Simulation summary

one H<sub>2</sub>S molecule on free-standing graphene with a six-atom pore (one ring), noncovalently adsorbed by r²SCAN+rVV10 (remark: the molecule can also react with the sheet) => out-of-plane distance of the mass center from the middle plane of the sheet 2.32 Å, in-plane separation between the molecular center of mass (COM) and the center of the defect 0.08 Å, angle between the line from the molecule's S to the mean of its H and the normal that points away from the sheet 176 degrees, net charge of the molecule from Bader analysis 0.00 e, d<sub>min</sub>(H_mol–C_sheet) 2.41 Å, longest of the molecule's S-H bond lengths 1.347 Å